When ScSnGeSbSe2S3 [P3m1, No. 156] is calculated with rVV10, the average volume per atom is 24 Å³/atom.
When BaZrO3(100) surface [I4/mcm, No. 140] (11.9 Å film) is calculated with PBEsol, the ionization potential (IP) is 6.0 eV.